Simulation summary

Formula & Space group & Theory & Result \\
\hline
GeC3 & Imm2 & GFN1-xTB (tight binding) & volume per atom 8.8 Å^3/atom \\
BiCuO2 & No. 194 & DFT (r2SCAN) & ΔH_f -0.91 eV per atom \\